Simulation summary

SrIn2 in P6_3/mmc (r2SCAN structure) was studied in r2SCAN + Boltzmann transport with a constant relaxation time (remark: this method missed its lab check on Hall coefficients for a constant mean free path; the mean Hall coefficient's sign depends on the scattering that is assumed; may not be converged; so anisotropic that a polycrystal's value can lie far from the mean), where its ordinary RH at 295 K (H ∥ a, low-field limit, negative if electron-like) equals 82.1 ×10⁻¹⁰ m³/C, its 295 K low-field ordinary Hall coefficient (B along c, electrons negative, holes positive) equals -10.8 ×10⁻¹⁰ m³/C and its direction-averaged ordinary low-field Hall coefficient RH at 295 K (negative for electrons) equals 51.1 ×10⁻¹⁰ m³/C.
YB12 in Fm-3m (r2SCAN structure) was studied in HSE06 + Boltzmann transport with a constant mean free path (remark: the same calculation in r2SCAN missed its lab check), where its ordinary low-field Hall coefficient RH at 295 K (negative for electrons) equals -4.75 ×10⁻¹⁰ m³/C.
Laves phase Mg2Cu3Si (r2SCAN structure) was studied in r2SCAN + Boltzmann transport with a constant relaxation time (remark: this method missed its lab check on Hall coefficients for a constant mean free path; so anisotropic that a polycrystal's value can lie far from the mean), where its ordinary RH at 295 K (H ∥ a, low-field limit, negative if electron-like) equals 1.50 ×10⁻¹⁰ m³/C, its 295 K low-field ordinary Hall coefficient (B along c, electrons negative, holes positive) equals 0.695 ×10⁻¹⁰ m³/C and its direction-averaged ordinary low-field Hall coefficient RH at 295 K (negative for electrons) equals 1.24 ×10⁻¹⁰ m³/C.
Within HSE06 + Boltzmann transport with a constant relaxation time, LaRh2Ge2 in I4/mmm (r2SCAN structure) (remark: the same calculation in r2SCAN missed its lab check on Hall coefficients for a constant mean free path; a component's sign depends on the scattering that is assumed; so anisotropic that a polycrystal's value can lie far from the mean) is found to have an ordinary RH at 295 K (H ∥ a, low-field limit, negative if electron-like) of 5.41 ×10⁻¹⁰ m³/C, a 295 K low-field ordinary Hall coefficient (B along c, electrons negative, holes positive) of 5.13 ×10⁻¹⁰ m³/C and a direction-averaged ordinary low-field Hall coefficient RH at 295 K (negative for electrons) of 5.32 ×10⁻¹⁰ m³/C.